wurtzite AlN with Mg on 16.7% of the cation sites and Zr on 16.7% of the cation sites, (0001) film at +3% biaxial strain, one quasi-random Al32Mg8Zr8N48 cell, lowest unconstrained path found for polarization reversal in 48 formula units by HSE06 on r²SCAN+rVV10 geometries -> computed E<sub>g</sub> (at the transition state) 2.8 eV
interstitial H near the interface of amorphous HfO2 on amorphous Al2O3, 1.0 Å into the amorphous Al2O3 from interface 1, bonded to 1 O at charge +1, bonded to 1 Al + 1 Hf at charge -1, Fermi level at the VBM of amorphous HfO2, against H2 molecules by HSE06 hybrid DFT (remark: one site in one model; the H stays a proton, with its electrons on the stack's own atoms; not checked against measurements) -> defect formation energy in charge state 0 1.91 eV
β-Si<sub>3</sub>N<sub>4</sub>, palladium dopant on a silicon site, q = -2, S = 1, approx. Cs point group by r²SCAN on HSE06 geometries -> spin population summed over all N atoms 0.72 electrons, spin population summed over all Pd atoms 1.19 electrons, spin population summed over all Si atoms 0.08 electrons
hexagonal NbSi<sub>2</sub> [P6<sub>2</sub>22, hexagonal], Sn solute, chemical potentials bounded by the elemental phases or spontaneous vacancy formation, competing compounds not considered by optB86b-vdW on r²SCAN geometries (remark: not checked against measurements) -> equilibrium interstitial diffusion activation energy Q in the Nb-rich limit, measured from its lowest-energy site 5.88 eV, equilibrium interstitial diffusion activation energy Q in the Si-rich limit, measured from its lowest-energy site 5.08 eV
amorphous In-Ga-Zn oxide (In:Ga:Zn = 4:2:3), O atom (bonded to 2 In and 1 Ga; 3.15 Å from the defect) at interstitial H (charge -1; as a hydroxyl; nearest metals Zn at 2.4 Å, In at 2.7 Å, In at 2.8 Å, In at 2.8 Å and Ga at 3.4 Å) by r2SCAN meta-GGA (remark: not checked against measurements; a learned potential made the glass; it may ionize in a larger cell; metals trap two of the electrons, and in HSE06 such forms are almost never as stable as charge +1; includes a lasting rearrangement of the glass; without the cell's charged background, about 0.2 eV higher per unit of positive charge; with the core hole its sign may differ) -> initial-state O 1s core-level binding energy shift relative to the O average in the defect-free film 0.14 eV, initial-state O 1s core-level binding energy shift relative to the same atom in the defect-free structure 0.09 eV
HfO2 on Si(001), Hf atom (bonded to 5 O at 1.96 to 2.17 Å and 1 Si at 3.08 Å; 1.9 Å from the defect's centre; 2.1 Å into the amorphous HfO2 from the interface) at an O vacancy (charge 0; 1.0 Å into the amorphous HfO2 from the interface) in a stack by r²SCAN ΔSCF on HSE06 geometries (remark: atoms' shifts narrowly missed their lab check; one small model of the interface; a final state kept from drawing electrons into an empty level; the frozen core made Hf's shifts 21% too large in test molecules) -> XPS binding-energy shift of Hf 4f from the same atom's defect-free value 0.08 eV
aqueous reaction ZrF<sub>3</sub>-NH<sub>2</sub> + F⁻ (Zr–N cleavage, cluster model of an oxidized Zr nitride surface), 3 additional explicit waters, etchant concentration 1 mol/L, via initial coordination of the entering group to the metal by PBE0-D3(BJ)/SMD//B3LYP-D4 (remark: this method missed its lab check; the change with temperature is unreliable; the metal has fewer neighbors than in many solids, so may react far more easily than its film; the metal may hold too few waters; ωB97M-V's barriers on metals are below measured ones) -> log10 of the per-bond transition state theory rate in s⁻¹ at 80 °C in 1 M etchant 5.1
θ-Al<sub>2</sub>O<sub>3</sub>, hafnium–gallium defect pair (Hf<sub>Al</sub>–Ga<sub>Al</sub>), ground-state configuration in each charge state by DD-r²SCAN (remark: not checked against measurements) -> lowest diagonal component of the elastic dipole tensor in its principal axes, for charge state -1 and a Fermi level at the valence band edge (positive if it swells the crystal) 11.3 eV, P<sub>2</sub> (principal elastic dipole components ordered P<sub>1</sub> ≤ P<sub>2</sub> ≤ P<sub>3</sub>, positive = expansive), q = -1, E<sub>F</sub> = E<sub>VBM</sub> 15.3 eV, P<sub>1</sub> in the -1 charge state for E<sub>F</sub> = E<sub>v</sub> (elastic dipole principal values ordered P<sub>1</sub> ≥ P<sub>2</sub> ≥ P<sub>3</sub>, positive for dilatation of the crystal) 30.3 eV
HfZrO<sub>4</sub> [Pc, monoclinic], strontium–strontium defect pair (Sr<sub>Hf</sub>–Sr<sub>Hf</sub>), polar orthorhombic phase, Hf and Zr in alternate (001) planes, charge -1, spin 1/2, about C1 symmetry, nucleus: Zr with 7 O at 2.02 to 2.29 Å, 3.99 Å from the atom with the most spin by DD-PBE0 on HSE06 geometries (remark: this charge is never the stable one; the isotropic part lacks core polarization) -> anisotropic component (A∥ − A<sub>iso</sub>)/2 of the ⁹¹Zr hyperfine tensor -5.95 MHz
reaction Cu(hfac)2(g) + 4 O2(g) + 2 NH3(g) → Cu(s) + Hhfac(g) + 5 CO2(g) + N2(g) + 6 HF(g), Hhfac: hexafluoroacetylacetone (enol), hfac: hexafluoroacetylacetonate by ωB97M-V with measured sublimation enthalpies (remark: this method missed its lab check) -> enthalpy change of the reaction at 298 K -19.43 eV
amorphous ZrF<sub>4</sub>, reaction Zr* + CO(g) → Zr(CO)* at a top Zr atom (originally bonded to 6 F), A = 1.39 nm² per surface cell by r²SCAN+rVV10 (remark: not checked against measurements; one site of one small amorphous model) -> ligand uptake energy (negative = exothermic) -0.38 eV
wurtzite GaN [P63mc], Sn on Ga's site next to a vacancy of N, charge +1, spin 1/2, about C1 symmetry, nucleus: Ga with 4 N at 1.93 to 1.95 Å, 6.51 Å from the atom with the most spin by DD-PBE0 on HSE06 geometries (remark: the isotropic part lacks core polarization) -> ⁶⁹Ga isotropic hyperfine coupling 50.3 MHz, anisotropic part (A∥ − a<sub>iso</sub>)/2 of the ⁶⁹Ga hyperfine interaction 2.24 MHz